Computed values

Formula	Space group	Theory	Electronic DOS in a window of about ±0.4 eV centered on the Fermi energy [states/eV per atom]
Nb5Te4	I4/m	HSE06	0.439
Ti5NbAl6	Immm	HSE06	0.522